At the DFT-PBEsol level, CaLaNiCu in Amm2 shows an average DOS within approximately ±0.2 eV of the Fermi level of 0.739 states/eV per atom, a mean magnitude of the group velocity on the Fermi surface of 3.521 10⁵ m/s, a modulus of rigidity (Hill average) of 19.96 GPa, a VRH Young's modulus of 52.90 GPa, a polycrystalline Poisson's ratio ν (Hill average) of 0.325 and a longitudinal wave speed c_L in a polycrystal of 3.702 km/s.

At the r2SCAN+D3(BJ) level, a neutral H vacancy in AuTeH in P-1 (periodic cell with 36 atoms) shows an average DOS within approximately ±0.4 eV of the Fermi level of 0.149 states/eV per atom.

According to WC, ordered Cd0.5Mg0.375Zn0.125O in P1 has a calculated VBM–CBM gap of 0.7 eV.

At the DFT-HSE06 level, AgSnMnTe3 in P21/m (remark: doubtful: it includes the strain energy of another functional's geometry) shows a ΔE_f of -0.2 eV per atom.

At the MS-B86bl level, the (101) surface of Ca9In4 in I4/m (14.7 Å film) shows a workfunction of 2.5 eV.

According to DFT-HSE06, a neutral Ca vacancy in ordered Ba0.5Ca0.5PtGa in P-3m1 (periodic cell with 24 atoms) has an average DOS within approximately ±0.4 eV of the Fermi level of 0.478 states/eV per atom.

According to PET-OMAD-S (machine-learned potential), the AuAlS2(110) surface in P2/c (12.6 Å slab) has a surface energy of 0.6 J/m².

According to DFT-r2SCAN, a neutral Al vacancy (site 4 of 5) in GaAl5P2As4 in P3m1 (48-atom cell, chemical potentials of the pure elements) has an E_f of 4.9 eV.

According to DFT-HSE06, the BaAuSn(11-20) surface in P-6m2 (9.8 Å slab) (remark: doubtful) has a workfunction of 3.5 eV.

According to PET-OMat-S (machine-learned potential), Br substituting for S (site 4 of 4) in Ta2NbWS8 in Pmm2 (1 in 32) (remark: doubtful: it includes the strain energy of another functional's geometry) has a substitution energy E_sub of 0.0 eV.

According to DFT-r2SCAN, RbLi2BiCl6 in R-3 has a lowest Γ-point phonon frequency excluding acoustic modes (imaginary reported as negative) of 45.60 cm-1.

According to AM05, Rb2Cd2SSe2 in C2/m (remark: doubtful) has a hole effective mass m_h* harmonically averaged over directions of 0.735 m₀.

At the DFT-r2SCAN level, the (10-10) surface of Ba6Pt2Au in P-31m (13.7 Å film) shows a mean nearest-neighbour distance of 3.050 angstrom, a film thickness t from the outermost nuclear positions of 11.65 angstrom and a closest atom–atom distance of 2.948 angstrom.

As measured, VPt3 (phase not stated) has an ordered moment of 1 μB (for V, 1.7 K, atomically ordered). At the mBEEF level, L12 VPt3 shows an average DOS within approximately ±0.4 eV of the Fermi level of 0.837 states/eV per atom, a spin polarization near the Fermi level of 55.69 % and a maximum site-projected spin moment of 1.816 Bohr magnetons.

According to DFT-r2SCAN, the Ba2NiZn(11-20) surface in R3m (8.7 Å slab) has a workfunction of 2.4 eV.

According to RPA@r2SCAN, CoNiB2 in Pm has a mixing enthalpy with respect to Cmcm NiB and Cmcm CoB of -0.939 meV atom⁻¹.

At the SCAN level, BaMgBiH in P3m1 (remark: doubtful: it includes the strain energy of another functional's geometry) shows a ΔE_f of -0.8 eV per atom.

At the r2SCAN+rVV10 level, a neutral S vacancy (site 7 of 7) in Mg3Zn4S7 in Cm (42-atom cell, chemical potentials of the pure elements) shows an E_f of 4.4 eV.

According to rev-vdW-DF2, a two-dimensional crystal of NbNiTe5 in Cmcm (layer number N = 1) has a workfunction of 4.8 eV.

At the BEEF-vdW level, the ordered Hf0.5Zr0.5TaSi(100) surface in I4mm (7.6 Å slab) shows a workfunction of 4.3 eV.

At the DFT-r2SCAN level, a two-dimensional crystal of UNI (remark: doubtful) shows an average DOS within approximately ±0.4 eV of the Fermi level of 0.677 states/eV per atom and a spin polarization near the Fermi level of 99.88 %.

According to DFT-HSE06, the (001) surface of Ru2CoAl2 in I4/mmm (14.0 Å film) has an average DOS within approximately ±0.2 eV of the Fermi level of 0.124 states/eV per atom, a spin polarization near the Fermi level of 90.46 % and a maximum site-projected spin moment of 2.443 Bohr magnetons.

According to vdW-DF2, a neutral W vacancy (site 4 of 4) in TaW4MoN6 in P3m1 (periodic cell with 48 atoms) has an average DOS within approximately ±0.4 eV of the Fermi level of 0.580 states/eV per atom.

According to SCAN+rVV10, MgPb2I6 in C2/m has a hole effective mass m_h* harmonically averaged over directions of 0.773 m₀.